DFT results

Formula & Symmetry & Case & Theory & Surface formation energy [J/m2] \\
\hline
AuAg & P$\bar{6}$m2 & (11$\bar{2}$0) surface, t$_{film}$ = 10.2 Å & SevenNet-0 (machine-learned potential) & 0.84 \\